Computed values

Formula; Symmetry; System; Theory; Result
scandium aluminum nitride ScAlN2; R-3m, rhombohedral; ordered R-3m structure with 38% unlike-atom pairs; PET-OMat-S (machine-learned potential); energy of formation -1.54 eV per atom
yttrium orthoscandate; P2/m, monoclinic; (001)-plane biaxial strain: -1%; DFT-LDA; hole mass (harmonic mean over directions) 0.869 m_e